1. CsLiPb2Cl6 (cesium lithium lead chloride) (space group #1): r²SCAN+rVV10 shifted to the HSE06 gap static refractive index n(0) 1.91, ε_∞ 3.64, real refractive index (589 nm) 1.98, birefringence in the long-wavelength limit 0.084, birefringence at 589 nm 0.103, V_d 18